First-principles data

1. tetragonal (P42/nmc) phase of HfO$_2$ doped with Zn on 9.38% of cation sites, with 4.69% of the O sites vacant for charge compensation, zero external stress, random alloy modelled by one Hf$_{29}$Zn$_3$O$_{61}$ SQS: r2SCAN+rVV10 (remark: this method missed its lab check; the tetragonal cell is distorted, and is tetragonal only on average) mean static permittivity (at fixed strain) 23.8, lowest principal static permittivity (at fixed strain) 21.2, middle principal static permittivity (at fixed strain) 24.1, highest principal static permittivity (at fixed strain) 26.1
2. aluminum and yttrium co-doped monoclinic ZrO$_2$ (P21/c) on 6.25% and 6.25% of cation sites respectively, with 3.12% of O sites vacant for charge compensation, zero external stress, random alloy modelled by one Zr$_{28}$Al$_2$Y$_2$O$_{62}$ SQS: r2SCAN+rVV10 mean static permittivity (at fixed strain) 19.0, lowest principal static permittivity (at fixed strain) 16.4, middle principal static permittivity (at fixed strain) 19.8, highest principal static permittivity (at fixed strain) 20.8
3. tetragonal (P42/nmc) phase of ZrO$_2$ doped with In on 6.25% of cation sites, with 1.56% of the O sites vacant for charge compensation, Zr$_{30}$In$_2$O$_{63}$ SQS supercell, one configuration, matched to the polar phase's (111) plane at +2% biaxial strain, own lowest-energy orientation: LDA (remark: the same calculation in r2SCAN+rVV10 missed its lab check; the tetragonal cell is distorted, and is tetragonal only on average) mean static permittivity (at fixed strain) 35.4, static permittivity normal to the film (at fixed strain, with its fourfold axis at about 55° to the film's normal) 27.6, lowest principal static permittivity (at fixed strain) 20.6, middle principal static permittivity (at fixed strain) 33.7, highest principal static permittivity (at fixed strain) 51.8
4. rock-salt MgO supercell with 4 of its 16 Mg atoms replaced by Be, one quasi-random cell, (001) film at -1% biaxial strain, space group P1, pseudocubic axes a ≤ b, single domain at 0 K and fixed strain: r2SCAN+rVV10 with PBEsol's Born charges and ε∞ (remark: this method missed its lab check; r2SCAN+rVV10 misses the rise in permittivity seen in real (Be,Mg)O films) mean static permittivity 9.61, static permittivity normal to the film 10.8, static permittivity along a 8.77, static permittivity along b 9.26, static permittivity along c 10.8
5. tetragonal P42/nmc ZrO$_2$ with Ti substituting 6.25% of the cations, Zr$_{30}$Ti$_2$O$_{64}$ SQS supercell, one configuration, matched to the polar phase's (111) plane at -2% biaxial strain, own lowest-energy orientation: r2SCAN+rVV10 (remark: this method missed its lab check; linear only in small fields) mean static permittivity (at fixed strain) 43.0, static permittivity normal to the film (at fixed strain, with its fourfold axis at about 55° to the film's normal) 53.5, lowest principal static permittivity (at fixed strain) 19.1, middle principal static permittivity (at fixed strain) 43.0, highest principal static permittivity (at fixed strain) 67.0
6. monoclinic Hf$_{0.5}$Zr$_{0.5}$O$_2$ (P21/c) alloyed with La and Ta at 6.25% and 6.25% of the metal sites, respectively, Hf$_{14}$Zr$_{14}$La$_2$Ta$_2$O$_{64}$ SQS supercell, one configuration, matched to the polar phase's (001) plane at 0% biaxial strain, own lowest-energy orientation: PBEsol (remark: not checked against measurements) mean static permittivity (at fixed strain) 20.9, static permittivity normal to the film (at fixed strain, with its long axis along the film's normal and its twofold axis in the film's plane) 17.1, mean optical permittivity 5.20, lowest principal static permittivity (at fixed strain) 16.9, middle principal static permittivity (at fixed strain) 22.4, highest principal static permittivity (at fixed strain) 23.4
7. polar orthorhombic (Pca21) HfO2 with Te on 6.25% of the cation sites, stress-free, one quasi-random Hf30Te2O64 cell: PBEsol mean static permittivity (at fixed strain) 23.8, static permittivity along the long axis a (at fixed strain) 22.0, static permittivity along b (at fixed strain) 26.2, static permittivity along the polar axis c (at fixed strain) 23.2
8. Pca2₁ ZrO$_2$ with 3.12% Mg on cation sites, compensated by vacancies on 1.56% of O sites, (001) film, ε$_{xx}$ = ε$_{yy}$ = +3%, single SQS cell (Zr$_{31}$MgO$_{63}$): r2SCAN (remark: not checked against measurements) mean static permittivity (at fixed strain) 30.8, static permittivity normal to the film (at fixed strain) 34.0, mean optical permittivity 4.90, static permittivity along the long axis a (at fixed strain) 21.7, static permittivity along b (at fixed strain) 36.6, static permittivity along the polar axis c (at fixed strain) 34.0
9. Ti-doped monoclinic HfO$_2$ (P21/c) with 37.5% of cation sites substituted, zero external stress, random alloy modelled by one Hf$_{20}$Ti$_{12}$O$_{64}$ SQS: HSE06 mean static permittivity (at fixed strain) 23.8, lowest principal static permittivity (at fixed strain) 17.2, middle principal static permittivity (at fixed strain) 23.2, highest principal static permittivity (at fixed strain) 30.9
10. Ga-doped monoclinic Hf$_{0.5}$Zr$_{0.5}$O$_2$ (P21/c) with Ga on 6.25% of cation sites and charge-compensating vacancies on 1.56% of O sites, Hf$_{15}$Zr$_{15}$Ga$_2$O$_{63}$ SQS supercell, one configuration, matched to the polar phase's (001) plane at -3% biaxial strain, own lowest-energy orientation: LDA (remark: not checked against measurements) mean static permittivity (at fixed strain) 17.6, static permittivity normal to the film (at fixed strain, with its long axis along the film's normal and its twofold axis in the film's plane) 15.3, mean optical permittivity 5.14, lowest principal static permittivity (at fixed strain) 15.0, middle principal static permittivity (at fixed strain) 18.2, highest principal static permittivity (at fixed strain) 19.6
11. tetragonal (P42/nmc) phase of ZrO$_2$ doped with Ca on 3.12% of cation sites, with 1.56% of the O sites vacant for charge compensation, Zr$_{31}$CaO$_{63}$ SQS supercell, one configuration, matched to the polar phase's (111) plane at +2% biaxial strain, own lowest-energy orientation: r2SCAN (remark: the same calculation in r2SCAN+rVV10 missed its lab check; the tetragonal cell is distorted, and is tetragonal only on average) mean static permittivity (at fixed strain) 44.8, static permittivity normal to the film (at fixed strain, with its fourfold axis at about 55° to the film's normal) 30.6, lowest principal static permittivity (at fixed strain) 21.2, middle principal static permittivity (at fixed strain) 36.4, highest principal static permittivity (at fixed strain) 76.9
12. ZrO$_2$:(La,Ta) in the polar Pca2₁ phase, on 3.12% and 3.12% of cation sites respectively, zero external stress, random alloy modelled by one Zr$_{30}$LaTaO$_{64}$ SQS: LDA mean static permittivity (at fixed strain) 25.4, static permittivity along the long axis a (at fixed strain) 21.9, static permittivity along b (at fixed strain) 27.8, static permittivity along the polar axis c (at fixed strain) 26.6
13. tetragonal (P42/nmc) phase of Hf$_{0.5}$Zr$_{0.5}$O$_2$ doped with Ho on 6.25% of cation sites, with 1.56% of the O sites vacant for charge compensation, zero external stress, random alloy modelled by one Hf$_{15}$Zr$_{15}$Ho$_2$O$_{63}$ SQS: HSE06 (remark: the same calculation in r2SCAN+rVV10 missed its lab check) mean static permittivity (at fixed strain) 50.7, lowest principal static permittivity (at fixed strain) 20.7, middle principal static permittivity (at fixed strain) 59.4, highest principal static permittivity (at fixed strain) 72.0
14. Hf-substituted perovskite SrTiO$_3$ (1 Hf on Ti sites per 4 formula units), 0% biaxially strained (001) layer, P1 symmetry, pseudocubic setting with a ≤ b, single domain, fixed cell at 0 K: LDA (remark: the same calculation in r2SCAN+rVV10 missed its lab check; for one orientation of the dopants; the cell is polar, so this may be a frozen ferroelectric's response; its symmetry isn't settled; omits the quantum motion that keeps real SrTiO3 non-polar) mean static permittivity 115, static permittivity normal to the film 63.4, static permittivity along a 119, static permittivity along b 164, static permittivity along c 63.4
15. Ti-doped monoclinic HfO$_2$ (P21/c) with 6.25% of cation sites substituted, Hf$_{30}$Ti$_2$O$_{64}$ SQS supercell, one configuration, matched to the polar phase's (111) plane at +1% biaxial strain, own lowest-energy orientation: LDA (remark: not checked against measurements; the monoclinic phase is strongly distorted) mean static permittivity (at fixed strain) 28.4, static permittivity normal to the film (at fixed strain, with its long axis at about 55° to the film's normal, its twofold axis at about 55° to the film's normal and the normal within its acute angle) 21.5, mean optical permittivity 5.08, lowest principal static permittivity (at fixed strain) 16.6, middle principal static permittivity (at fixed strain) 24.8, highest principal static permittivity (at fixed strain) 43.8
16. tetragonal (P42/nmc) Hf0.5Zr0.5O2 with La on 6.25% of the cation sites and compensating vacancies on 1.56% of the O sites, clamped to the polar phase's (001) plane at -2% biaxial strain, in its own lowest orientation, one quasi-random Hf15Zr15La2O63 cell: PBEsol (remark: the same calculation in r2SCAN+rVV10 missed its lab check) mean static permittivity (at fixed strain) 47.6, static permittivity normal to the film (at fixed strain, with its fourfold axis in the film's plane) 57.1, lowest principal static permittivity (at fixed strain) 22.5, middle principal static permittivity (at fixed strain) 54.9, highest principal static permittivity (at fixed strain) 65.3
17. Pca2₁ ZrO$_2$ with 6.25% La on cation sites, compensated by vacancies on 1.56% of O sites, (001) film, ε$_{xx}$ = ε$_{yy}$ = +1%, single SQS cell (Zr$_{30}$La$_2$O$_{63}$): r2SCAN+rVV10 (remark: not checked against measurements) mean static permittivity (at fixed strain) 27.3, static permittivity normal to the film (at fixed strain) 29.6, mean optical permittivity 5.00, static permittivity along the long axis a (at fixed strain) 23.1, static permittivity along b (at fixed strain) 29.1, static permittivity along the polar axis c (at fixed strain) 29.6
18. La-doped monoclinic HfO$_2$ (P21/c) with La on 12.5% of cation sites and charge-compensating vacancies on 3.12% of O sites, Hf$_{28}$La$_4$O$_{62}$ SQS supercell, one configuration, matched to the polar phase's (001) plane at -2% biaxial strain, own lowest-energy orientation: LDA (remark: not checked against measurements) mean static permittivity (at fixed strain) 18.6, static permittivity normal to the film (at fixed strain, with its long axis along the film's normal and its twofold axis in the film's plane) 16.5, mean optical permittivity 4.96, lowest principal static permittivity (at fixed strain) 16.5, middle principal static permittivity (at fixed strain) 18.5, highest principal static permittivity (at fixed strain) 20.8
19. anatase TiO2 with 4 Ge for Ti in 8 formula units, one quasi-random cell, stress-free, space group P2221, the ideal anatase cell's axes a ≤ b, single domain at 0 K and fixed strain: r2SCAN+rVV10 with PBEsol's Born charges and ε∞ (remark: this method missed its lab check) mean static permittivity 19.8, static permittivity along a 22.5, static permittivity along b 22.5, static permittivity along c 14.3
20. polar orthorhombic (Pca21) ZrO2 with S on 3.12% of the anion sites, σ = 0, Zr$_{32}$O$_{62}$S$_2$ supercell: LDA mean static permittivity (at fixed strain) 25.2, static permittivity along the long axis a (at fixed strain) 22.4, static permittivity along b (at fixed strain) 27.2, static permittivity along the polar axis c (at fixed strain) 26.1
21. titanium-doped Hf$_{0.5}$Zr$_{0.5}$O$_2$ in the polar Pca2_1 phase, Ti on 6.25% of cation sites, (111) film, ε$_{xx}$ = ε$_{yy}$ = 0%, single SQS cell (Hf$_{15}$Zr$_{15}$Ti$_2$O$_{64}$): PBEsol (remark: not checked against measurements) mean static permittivity (at fixed strain) 26.6, static permittivity normal to the film (at fixed strain) 26.3, mean optical permittivity 5.47, static permittivity along the long axis a (at fixed strain) 23.1, static permittivity along b (at fixed strain) 29.5, static permittivity along the polar axis c (at fixed strain) 27.2
22. HfO$_2$, polar orthorhombic phase (Pca21), (001) film, +2% epitaxial strain: LDA (remark: not checked against measurements) mean static permittivity (at fixed strain) 23.2, static permittivity normal to the film (at fixed strain) 22.4, mean optical permittivity 5.16, static permittivity along the long axis a (at fixed strain) 20.5, static permittivity along b (at fixed strain) 26.6, static permittivity along the polar axis c (at fixed strain) 22.4
23. Gd-doped monoclinic HfO$_2$ (P21/c) with Gd on 6.25% of cation sites and charge-compensating vacancies on 1.56% of O sites, Hf$_{30}$Gd$_2$O$_{63}$ SQS supercell, one configuration, matched to the polar phase's (001) plane at -1% biaxial strain, own lowest-energy orientation: r2SCAN (remark: not checked against measurements) mean static permittivity (at fixed strain) 17.0, static permittivity normal to the film (at fixed strain, with its long axis along the film's normal and its twofold axis in the film's plane) 14.9, mean optical permittivity 4.51, lowest principal static permittivity (at fixed strain) 14.5, middle principal static permittivity (at fixed strain) 18.1, highest principal static permittivity (at fixed strain) 18.5
24. Hf$_{0.5}$Zr$_{0.5}$O$_2$:(Y,Ta) in the polar Pca2₁ phase, on 3.12% and 3.12% of cation sites respectively, zero external stress, random alloy modelled by one Hf$_{15}$Zr$_{15}$YTaO$_{64}$ SQS: HSE06 mean static permittivity (at fixed strain) 23.0, static permittivity along the long axis a (at fixed strain) 19.9, static permittivity along b (at fixed strain) 25.0, static permittivity along the polar axis c (at fixed strain) 24.1